Calculated properties

Ge(111) with one chemisorbed hydrogen atom on every atop site, recoil ejection of GeH from the surface, entire GeH fragment knocked perpendicularly away from the surface, initially held by 3 Ge–Ge bonds with its Ge atom 1.55 Å lower than the highest atom, lateral cell area 1.25 nm², 0 K
functional: r2SCAN
remark: Bader's method divides the host's own bonds unreliably
Bader charge of the kicked Ge (before the kick): 0.28 e
mean Bader charge of the Ge bonded to it (before the kick): 0.00 e

hydrogen-terminated Si₀.₅Ge₀.₅ (100)-(2×1) with singly capped dimer atoms, modified by adding 1.6 × 10¹⁴ cm⁻² of HCl, recoil ejection of GeH2 from the surface, kick along the outward normal to the group GeH2 as a whole, which has 1 Ge-Ge and 1 Ge-Si bonds to the surface and whose Ge lies 1.82 Å below the highest atom, 1.22 nm² cell at 0 K
functional: r2SCAN
remark: Bader's method divides the host's own bonds unreliably
Bader charge of the kicked Ge (before the kick): 0.47 e
mean Bader charge of the Ge bonded to it (before the kick): -0.11 e
mean Bader charge of the Si bonded to it (before the kick): 0.07 e